Calculated properties

GGA-PBEsol run on tetragonal FePdSb [P4/nmm, #129], ↑↑↓↓ finished: ⟨dNN⟩ = 2.694 Å
r²SCAN run on monoclinic Cs2CaZn2Te4 [C2/m, #12] finished: volume = 36 Å³ per atom